## hexagonal NbB2, -1.6% (10-10) biaxial strain
PBEsol+SOC results
lowest optical phonon at the zone centre (negative if imaginary): 439.2 cm⁻¹

## Cu3Au-type NiPt3
GGA-PBEsol results
lowest optical phonon at the zone centre (negative if imaginary): 123.6 cm⁻¹

## Rb2Cd2H4ClF [#139]
rVV10 results
lowest optical phonon at the zone centre (negative if imaginary): -1384 cm⁻¹

## Ag8TeF6 [#148]
GGA-PBEsol results
lowest optical phonon at the zone centre (negative if imaginary): -32.44 cm⁻¹

## Ti3Mo4 [#160]
GGA-PBEsol results
lowest optical phonon at the zone centre (negative if imaginary): 143.0 cm⁻¹
resistivity from phonons at 300 K (in the basal plane): 36.92 μΩ cm
resistivity from phonons at 300 K (along c): 37.71 μΩ cm
electron-phonon coupling constant λ: 0.574
electrons' mean free path at 300 K: 2.994 nm

## Cu7Si [#225]
LDA results
lowest optical phonon at the zone centre (negative if imaginary): 98.03 cm⁻¹

## Sn5C2Ge3 [#160], pressurized to 4 GPa
MACE-MPA-0 (machine-learned potential) results
lowest optical phonon at the zone centre (negative if imaginary): 30.63 cm⁻¹

## V4WRu [#65], -1% (001) biaxial strain
r²SCAN results
lowest optical phonon at the zone centre (negative if imaginary): 183.8 cm⁻¹